* zinc blende SiGe, Si-site S, an ordered alloy, charge +1, spin 1/2, about Td symmetry, nucleus: Si with 4 Ge at 2.39 to 2.41 Å, 2.39 Å from the atom with the most spin, mean of 12 alike: r2SCAN on HSE06 geometries (remark: the isotropic part lacks core polarization) isotropic hyperfine constant a(²⁹Si) 4.52 MHz, b(²⁹Si) (A∥ = a + 2b) 0.25 MHz
* diamond cubic Si (space group Fd-3m), Bi on Si's site next to Zn on Si's site, charge 0, spin 1/2, about Cs symmetry, nucleus: Si with 1 Zn at 2.33 Å and 3 Si at 2.33 to 2.35 Å, 4.03 Å from the atom with the most spin, mean of 2 alike: HSE06 (remark: probably depends on the cell's size; rough, as it's sensitive to the k-mesh; the isotropic part lacks core polarization) isotropic hyperfine constant a(²⁹Si) -7.48 MHz, b(²⁹Si) (A∥ = a + 2b) -5.75 MHz
* 4H-SiC (space group #186), C-on-Si antisite paired with C-site F, 4H polytype, charge +2, spin 1/2, on the hexagonal site of Si and the quasi-cubic site of C, about Cs symmetry, nucleus: Si with 4 C at 1.87 to 1.92 Å, 2.69 Å from the atom with the most spin, mean of 2 alike: HSE06 (remark: the isotropic part lacks core polarization) isotropic hyperfine constant a(²⁹Si) -73.2 MHz, b(²⁹Si) (A∥ = a + 2b) -4.46 MHz
* low quartz (SiO₂), Si-site Be, charge -1, spin 1/2, about C1 symmetry, nucleus: Si with 4 O at 1.61 Å, 4.25 Å from the atom with the most spin: PBEsol on HSE06 geometries (remark: the isotropic part lacks core polarization) isotropic hyperfine constant a(²⁹Si) -3.00 MHz, b(²⁹Si) (A∥ = a + 2b) -0.41 MHz